First-principles data

Calculations on a F-for-O substitution neighboring the H interstitial in m-HfO$_{2}$ (on O bonded to 4 Hf at 2.20 Å on average, magnetization 1 μB per cell at charge -1 and 0 μB per cell at charge -2, not the lowest-energy form at charge -1) with r2SCAN (remark: it has rearranged away from the named sites; one charge is never the lowest (negative U); such values missed their lab check) yield a relaxation energy in charge state -1, from the equilibrium geometry of charge state -2 of 0.85 eV, a Huang–Rhys factor in charge state -1, starting from the geometry of charge state -2 of 27, an effective mode energy in charge state -1, one-dimensional -1/-2 configuration coordinate of 24 meV and an effective mode energy in charge state -2, one-dimensional -1/-2 configuration coordinate of 25 meV.